DFT results

the reaction CH3C(O)CHO* → CH3C(CH)O* + O* on Cu(111) by harmonic transition-state theory on RPBE//rev-vdW-DF2 (remark: the reactant is unbound in this method, so this means little) -> log10 of the forward rate constant in s⁻¹ (200 °C) -1.1, log10 of the forward rate constant in s⁻¹ (300 °C) 1.4, log10 of the forward rate constant in s⁻¹ (400 °C) 3.2
indium zinc oxide (amorphous, 1 In per 3 Zn), O atom (bonded to 1 In and 3 Zn; 3.72 Å from the defect) at interstitial H (charge -1; as a hydroxyl; nearest metals Zn at 2.4 Å, Zn at 2.4 Å, In at 2.5 Å, In at 2.6 Å and Zn at 3.4 Å) by r2SCAN meta-GGA (remark: not checked against measurements; a learned potential made the glass; it may ionize in a larger cell; metals trap two of the electrons, and in HSE06 such forms are almost never as stable as charge +1; without the cell's charged background, about 0.2 eV higher per unit of positive charge; with the core hole its sign may differ) -> initial-state O 1s binding-energy shift (relative to its element's mean in the defect-free film) -0.21 eV, initial-state O 1s binding-energy shift (relative to the same atom without the defect) -0.06 eV
N occupying the oxygen site in a-InGaZnO4, at an O site originally bonded to Zn at 1.96 Å, In at 2.03 Å, In at 2.08 Å by HSE06 hybrid DFT (remark: a learned potential made the glass; not checked against measurements, and a related check on crystals missed; one site in one model) -> transition level above valence band (+1/-1) 1.59 eV
dried amorphous SiO2, with strained, exposed Si and 1.4 free OH per nm², reaction SiMe3(NMe2) → SiMe3* + NMe2* (opening one of the surface's Si-O bonds; SiMe3(NMe2) = (dimethylamino)trimethylsilane), 1.45 nm² cell, gas at 10 Pa by transition-state theory on HSE06-D3(BJ)//r²SCAN+rVV10 (remark: r2SCAN+rVV10 missed its lab check on sticking probabilities; a lower path may exist; an unconfirmed saddle; one patch of a glass that a learned potential made; the slab has a lower form; with estimated vibrations) -> Arrhenius activation energy of the reaction from the adsorbed state (250 °C) 0.90 eV, log10 of the rate constant of the reaction from the adsorbed state in s⁻¹ (250 °C) 6.1, log10 of the reverse rate constant in s⁻¹ (250 °C) -14.4, log10 of the reaction probability per collision (250 °C) 0.0
hydrogenated amorphous silicon carbonitride (a-SiCN:H, 39 at.% H, Si36N22C28H54 cell), reaction Si-CH3 + HCl → Si-Cl + CH4 of one molecule with one Si-CH3 bond, at one 1.87 Å bond picked as typical, with the attacked Si bonded to 4 C, and the leaving C to 3 H and 1 Si at angles of 111°, 111° and 112° to the bond by transition-state theory on r²SCAN+rVV10 (remark: not checked against measurements; the glass is a bond-switching model; a higher saddle may lie on the way; no tunnelling or back reaction) -> log10 of the prefactor in s⁻¹ (including the zero-point term, 900 °C) 13.1
Al3Ti (I4/mmm, tetragonal), randomly placed Al atoms on Ti sites, D022 structure, 3.1 per 100 lattice sites, or 12% of the Ti sites, atoms at rest, averaged over directions by PBEsol + Kubo-Greenwood (remark: not checked against measurements) -> residual resistivity 80.8 μΩ cm, residual resistivity per defect concentration 26 μΩ cm per % of sites
TiN(111), with a full layer of O in the places of the next N, after adsorbing 6.5 F per nm², reaction F(g) → F(surface), 0.93 nm² cell by r²SCAN+rVV10 (remark: not checked against measurements; a rebuilt layer, which a real surface needn't reach) -> mean reaction energy (from zero up to this coverage) -4.67 eV
the reaction OH* → H* + O* on Si-terminated PtSi(011) (axes b < a < c) by harmonic transition-state theory on rev-vdW-DF2 (remark: this method missed its lab check on barriers; the surface itself rearranges) -> log10 of the backward rate constant in s⁻¹ (300 °C, per site at unit coverages) 3.7
(0001) surface of wurtzite CoO bearing 5.7 bridging OH groups per square nanometre, representing cobalt native oxide, reaction [C5H7O2]* + Ru(tmm)(CO)3 → [C5H7O2]Ru(tmm)(CO)2* + CO (Ru(tmm)(CO)3 = tricarbonyl(trimethylenemethane)ruthenium) at a full inhibitor layer of acetylacetone (enol) (bound by Hacac + OH* → C5H7O2* + H2O; 2.8 per nm²), less one molecule per cell,, 1.40 nm² cell, gas at 10 Pa by transition-state theory on r²SCAN+rVV10 (remark: not checked against measurements; a higher saddle may lie on the way; with estimated vibrations) -> log10 of the prefactor of the reaction from the adsorbed state in s⁻¹ (250 °C) 12.6, log10 of the rate constant of the reaction from the adsorbed state in s⁻¹ (250 °C) -13.7
bare monoclinic HfO2(-111), ordered monolayer of the carboxylic acid C7H6O2 (R-COOH → RCOO* + H*, R = phenyl, H* on a surface anion), 4.58 molecules per nm², 2 per cell by rev-vdW-DF2 (remark: not checked against measurements) -> reaction energy per molecule (from the uncoated surface and the gas, negative if favourable) -2.37 eV, reaction energy per area (from the uncoated surface and the gas, negative if favourable) -10.9 eV/nm²
gas-phase dissociative electron attachment e⁻ + Hf(NMe2)2(OEt) → Hf(NMe2)(OEt) + NMe2⁻ by r²SCAN-D4//ωB97X-D3(BJ) (remark: not checked against measurements) -> thermochemical threshold energy at 0 K 3.56 eV
gaseous VOF3, name: trifluorooxovanadium by ωB97M-V//ωB97X-D3(BJ) (remark: not checked against measurements; unsure, as CCSD(T) disagrees) -> vertical electron affinity 2.05 eV, anion vertical detachment energy 3.73 eV
(Al, Ta) co-doped rutile TiO2 with 1 Al and 1 Ta on Ti sites in 8 formula units, lowest arrangement found, (101) film clamped to the lattice of MoO2, space group P1, the ideal rutile cell's axes by DFT (PBEsol) (remark: the same calculation in r2SCAN+rVV10 missed its lab check; for one orientation of the dopants; r2SCAN+rVV10 missed a lab check of how strain shifts anatase's soft mode; undoped rutile TiO2 comes out much too soft) -> soft-mode frequency along a 39 cm-1, soft-mode frequency along b 39 cm-1, soft-mode frequency along c 116 cm-1, soft-mode share of the ionic permittivity along a 0.51, soft-mode share of the ionic permittivity along b 0.25, soft-mode share of the ionic permittivity along c 0.17
wurtzite GaN with Sc on 33.3% of the cation sites, (0001) film at +2% biaxial strain, one quasi-random Ga32Sc16N48 cell by r2SCAN meta-GGA (remark: the same calculation in r2SCAN+rVV10 missed its lab check) -> optical permittivity perpendicular to c 5.84, optical permittivity along c 5.99
Ni segregated at the fcc Rh Σ5 (310)[001] symmetric tilt GB, 1.09 solute atoms per nm² by RPBE (remark: the same calculation in r2SCAN missed its lab check) -> segregation energy from its most stable site in bulk Rh (negative if bound) (most stable site) -0.17 eV
the aqueous equilibrium [Zn(H2O)6]²⁺ + C3H4N2 ⇌ [Zn(C3H4N2)(H2O)5]²⁺ + H2O, ligand, in any protonation state: imidazole by ωB97M-V/C-PCM//B3LYP-D4 with no outer waters (remark: the same calculation in ωB97M-V/SMD missed its lab check) -> log10 of the binding constant at 25 °C 3.2
layered hexagonal (held flat) AlN with Lu on 16.7% of the cation sites, clamped to the wurtzite phase's (0001) plane at +3% biaxial strain, one quasi-random Al40Lu8N48 cell by DFT (PBEsol) (remark: not checked against measurements) -> lattice constant a 3.311 Å, lattice constant c 4.402 Å
second activated complex formed as HCl splits the silicon–oxygen bond of Si(OH)2F-OSi(OH)3 (a cluster mimicking SiO2) in aqueous solution, 3 further explicit waters, etchant at 1 mol/L, its parts already together, associative path; at this point: Si-O breaks by ωB97M-V/SMD//B3LYP-D4 -> Si-O Wiberg bond order (bond to the leaving group) 0.23, intrinsic atomic orbital charge on the central Si 1.81 e, intrinsic atomic orbital charge on the leaving O -0.88 e
NH3 on 1 ML H-capped 4H-SiC(000-1) (one H atop each top C), coverage 1.02 per nm², intact by HSE06-D3//r²SCAN+rVV10 (remark: not checked against measurements) -> adsorption energy (negative if bound) -0.16 eV
zinc-blende InP (F-43m, cubic), Nb dopant on an In site, charge +2 by HSE06 hybrid DFT (remark: from a small supercell, whose images affect the defect strongly) -> on-site force constant of Nb (in any direction) 16.7 eV/Å²
non-crystalline In–Ga–Zn oxide with [In]:[Ga]:[Zn] = 2:2:1, O atom (bonded to 2 Ga and 1 Zn at 1.87 to 1.95 Å), defect-free, quenched sample 7 by r2SCAN meta-GGA (remark: such values missed their lab check; a learned potential made the glass) -> quadrupole coupling C_Q of ¹⁷O 3.67 MHz, field-gradient asymmetry η 0.54
reaction Ti(N(CH3)2)2Cl2* + Si* → Ti(N(CH3)2)2Cl* + SiCl* on Si-terminated C54-TiSi2(111) by optB88-vdW//rev-vdW-DF2 (remark: this method puts whole depositions too far uphill; the surface itself rearranges) -> reaction energy (each species adsorbed separately) 0.57 eV
monoclinic (P21/c) HfO2 with La on 6.25% and Ce on 3.12% of cation sites and compensating vacancies on 1.56% of O sites, stress-free, one quasi-random Hf29La2CeO63 cell by r²SCAN+rVV10 (remark: not checked against measurements) -> mean optical permittivity 4.66
one hydrogen atom introduced into the amorphous Cu50Zr50 structure, mean over cells, without zero-point energy by r2SCAN meta-GGA (remark: this method missed its lab check on diffusion barriers; a learned potential made the glass) -> solution energy at the most stable site (per atom, from H2 gas) -0.95 eV
N_Se in a puckered SnSe single layer without substrate by dielectric-dependent range-separated hybrid r²SCAN (remark: one charge is never the lowest in HSE06 (negative U); such values missed their lab check) -> transition level above valence band (+1/0) 0.59 eV, transition level below conduction band (+1/0) 1.60 eV, transition level relative to the vacuum level (+1/0) -4.49 eV, transition level above valence band (0/-1) 0.61 eV, transition level below conduction band (0/-1) 1.58 eV, transition level relative to the vacuum level (0/-1) -4.47 eV
H-passivated Si(100)-2×1 with each dimer atom bonded to one H, reaction Si-H* + Ru(cymene)(chd) → Si-Ru(cymene)(chd·H)* (Ru(cymene)(chd) = (1,3-cyclohexadiene)(p-cymene)ruthenium), 1.18 nm² cell by r²SCAN+rVV10 (remark: this method missed its lab check on barriers; a lower path may exist; crowded by its periodic images; the saddle covers only part of the step) -> activation barrier (from the adsorbed state) 1.47 eV
the gas-phase dissociation P(vinyl)3 → P(vinyl)2 + C2H3 by r²SCAN-D4//ωB97X-D3(BJ) (remark: not checked against measurements) -> bond dissociation energy at 0 K 2.77 eV
amorphous MoO3 with 4.1 OH/nm² (model of the native oxide on Mo), reaction [C6H6N]* + MoCl5 → Cl* + [C6H6N]MoCl4 at a full inhibitor layer of aniline (bound by aniline + OH* → C6H6N* + H2O; 2.7 per nm²), 1.46 nm² cell by HSE06-D3(BJ)//r²SCAN+rVV10 (remark: not checked against measurements; from a constrained structure, not a true saddle; one patch of a glass that a learned potential made) -> transition-state energy (relative to the separated reactants) 1.00 eV, activation barrier (from the adsorbed state) 2.25 eV
dissociative electron ionisation of an isolated BrF molecule into Br⁺, neutral F and 2 outgoing electrons by r²SCAN-D4//ωB97X-D3(BJ) (remark: not checked against measurements) -> thermochemical threshold energy at 0 K 14.35 eV
amorphous In-Zn oxide (In:Zn = 1:5), O atom (bonded to 4 Zn; 3.49 Å from the defect) at an O vacancy (charge 0; the missing O was bonded to 4 Zn; nearest metals Zn at 1.5 Å, Zn at 1.8 Å, Zn at 2.0 Å, Zn at 2.4 Å and Zn at 3.2 Å) by r2SCAN meta-GGA (remark: not checked against measurements; a learned potential made the glass; with the core hole its sign may differ) -> initial-state O 1s binding-energy shift (relative to its element's mean in the defect-free film) 0.06 eV, initial-state O 1s binding-energy shift (relative to the same atom without the defect) -0.04 eV
the gas-phase ligand exchange GeCl4 + Si2H6 → GeHCl3 + SiH3SiH2Cl by CCSD(T)//ωB97X-D3(BJ) (remark: not checked against measurements; its basis overbinds saddles with such heavy atoms, so the barrier is probably too low) -> activation enthalpy at 298 K (from separated reactants, singlet path) 179.7 kJ/mol
isolated Mo adatom on Ru(0001) covered with 0.25 ML of C by r²SCAN+rVV10 (remark: the added element's arrangement is assumed) -> distance to the nearest C atom (at the easiest hop's saddle) 1.98 Å, height above the clean surface's outermost atom (at the easiest hop's saddle) 0.85 Å, Bader charge (at the easiest hop's saddle) 0.81 e, magnitude of its Hirshfeld spin moment (at the easiest hop's saddle) 0.00 μB